Compound	Symmetry	Method	Volume per atom [Å³ per atom]
hexagonal Zr6CoZn2 intermetallic	P-62m	r²SCAN	20
Mg14NiFeO16	Pmmm	r2SCAN+U	9
tetragonal FeNi3Pt4 intermetallic	I4/mmm	r²SCAN	13
TlLuGeSe3	P21/m	r2SCAN+rVV10	28
MgAg2In	P63/mmc	r²SCAN	20
hexagonal Rb6MnTe4 (rubidium manganese telluride)	P63mc	r2SCAN+rVV10	43
Ag2Ni2TeO6	C2/m	r2SCAN+U	12
hexagonal PSc2Te	P63/mmc	r²SCAN	22
orthorhombic Sr2RhCu intermetallic	Amm2	r²SCAN	27
orthorhombic PdAu4In2 intermetallic	Cmmm	r²SCAN	19
monoclinic Cs2Rb3PuO6 (cesium rubidium plutonium oxide)	C2/m	r²SCAN	22
tetragonal GeLa2O8W	I-4	r²SCAN	14
orthorhombic La3CuAg2 intermetallic	Cmmm	r²SCAN	26
Sc2Se	Cmcm	r²SCAN	23
cubic Sc11Rh4 intermetallic	Fm-3m	r²SCAN	20
hexagonal NpH3 (neptunium hydride)	P63/mmc	r²SCAN	10
monoclinic Ag2CoCl6 (silver cobalt chloride)	P21/c	r2SCAN+U	24
triclinic I4LiO12Sc	P-1	r2SCAN+rVV10	15
monoclinic Hg2CrTa2Se6 (mercury chromium tantalum selenide)	C2/m	r2SCAN+rVV10	26
monoclinic Y4Mg5Co2 intermetallic	P2/m	r²SCAN	25
monoclinic C22H8I2O2	P21/c	r2SCAN+rVV10	11
ZnMnCrS4	Imma	r²SCAN	18
tetragonal B2Mn5P	I4/mcm	r²SCAN	10
trigonal La3Ir2 intermetallic	P-3m1	r²SCAN	28
rhombohedral Y2Zn16Al intermetallic	R3m	r²SCAN	16
monoclinic InIrBr6 (indium iridium bromide)	C2	r2SCAN+rVV10	29
orthorhombic KSrReH9 (potassium strontium rhenium hydride)	Pnma	r²SCAN	11
rhombohedral Mg4Ni5Sb4 (magnesium nickel antimonide)	R3m	r²SCAN	17
tetragonal La2Pd3ZnGa4 intermetallic	P-4m2	r²SCAN	20
LaMnGe3	P63/mmc	r²SCAN	20
monoclinic C8H8O3S	P21/c	r2SCAN+rVV10	10
orthorhombic CrCo2 intermetallic	Cmcm	r²SCAN	11